Calculated properties

cubic cesium silver bismuth chloride / r2SCAN+D3(BJ)-ATM / mean electronic relative permittivity 3.834 / long-wavelength refractive index (mean over directions) 1.958 / birefringence (extraordinary less ordinary index) 0.000
Al4NP2As (space group Pmm2, no. 25), +0.5% uniaxial strain along [001] / DFT (PBEsol) (remark: doubtful) / mean electronic relative permittivity 9.232 / long-wavelength refractive index (mean over directions) 3.038
Mg4SiGe3N8 (space group P1, no. 1) / DFT (PBEsol) / mean electronic relative permittivity 4.882 / long-wavelength refractive index (mean over directions) 2.209
BaHgSe2 (space group Amm2, no. 38), +2% uniaxial strain along [100] / EV93 / mean electronic relative permittivity 6.716 / long-wavelength refractive index (mean over directions) 2.592
Cs2AgCl7 (space group I4/mmm) / DFT (r2SCAN) (remark: doubtful) / mean electronic relative permittivity 4.790 / long-wavelength refractive index (mean over directions) 2.189
In4SiGe3O14 (space group R-3m, no. 166) / r2SCAN+D3(BJ)-ATM / mean electronic relative permittivity 4.172 / long-wavelength refractive index (mean over directions) 2.043 / birefringence (extraordinary less ordinary index) 0.021
Y2AlN3 (space group Immm, no. 71), +2.4% biaxial strain in the (010) plane / DFT (PBEsol) (remark: doubtful) / mean electronic relative permittivity 9.181 / long-wavelength refractive index (mean over directions) 3.030
Ba2HFCl2 (space group P-4m2) / AM05 / mean electronic relative permittivity 3.315 / long-wavelength refractive index (mean over directions) 1.821 / birefringence (extraordinary less ordinary index) -0.005
PbSbNO2 (space group Ima2, no. 46) / DFT (PBEsol) (remark: doubtful) / mean electronic relative permittivity 12.47 / long-wavelength refractive index (mean over directions) 3.532
BaSrSb2O4Cl2 (space group Amm2, no. 38) / DFT (r2SCAN) / mean electronic relative permittivity 3.783 / long-wavelength refractive index (mean over directions) 1.945
Na3TeF (space group Pm-3m, no. 221) / HLE16 / mean electronic relative permittivity 3.207 / long-wavelength refractive index (mean over directions) 1.791 / birefringence (extraordinary less ordinary index) 0.000
KNaSn2Br6 (space group R3, no. 146) / DFT (r2SCAN) / mean electronic relative permittivity 3.658 / long-wavelength refractive index (mean over directions) 1.913
Na2TiF6 (sodium hexafluorotitanate) (space group P-62m, no. 189), on the lattice of Na2ZrF6 / DFT (PBEsol) / mean electronic relative permittivity 2.689 / long-wavelength refractive index (mean over directions) 1.640 / birefringence (extraordinary less ordinary index) 0.159; vs experiment: unstrained Na2TiF6 (hexagonal, P321): refractive index = 1.419 (at 589 nm, in the basal plane)
AgH3NI (space group P2_1/m, no. 11) / r2SCAN+D3(BJ) / mean electronic relative permittivity 3.784 / long-wavelength refractive index (mean over directions) 1.945
SnGeO3 (space group R3) / HLE16 / mean electronic relative permittivity 3.754 / long-wavelength refractive index (mean over directions) 1.938 / birefringence (extraordinary less ordinary index) -0.113
Li2ZnBr3Cl (space group Cm, no. 8) / DFT (r2SCAN) / mean electronic relative permittivity 2.846 / long-wavelength refractive index (mean over directions) 1.687
RbAcSe2 (space group P6_3/mmc, no. 194) / EV93 / mean electronic relative permittivity 4.438 / long-wavelength refractive index (mean over directions) 2.107 / birefringence (extraordinary less ordinary index) -0.211
Mg6TeS5 (space group Pm, no. 6) / DFT (r2SCAN) / mean electronic relative permittivity 4.032 / long-wavelength refractive index (mean over directions) 2.008
WN2 (space group P-6m2), +2.4% biaxial strain in the (10-10) plane / DFT (PBEsol) (remark: doubtful) / mean electronic relative permittivity 14.42 / long-wavelength refractive index (mean over directions) 3.797
Lu3O4Br (space group P4/mmm, no. 123) / r2SCAN+D4 / mean electronic relative permittivity 4.153 / long-wavelength refractive index (mean over directions) 2.038 / birefringence (extraordinary less ordinary index) -0.172
Sc2SiGeO7 (space group Cm, no. 8), -0.75% biaxial strain in the (001) plane / AK13 / mean electronic relative permittivity 3.365 / long-wavelength refractive index (mean over directions) 1.835
AcSeBr (space group P4/nmm) / DFT (PBEsol) / mean electronic relative permittivity 5.420 / long-wavelength refractive index (mean over directions) 2.328 / birefringence (extraordinary less ordinary index) -0.136
Cs2TeS2 (space group Cmc21) / N12 (remark: doubtful) / mean electronic relative permittivity 4.578 / long-wavelength refractive index (mean over directions) 2.139
orthorhombic barium disilicide / DFT (PBEsol) (remark: doubtful) / mean electronic relative permittivity 14.19 / long-wavelength refractive index (mean over directions) 3.768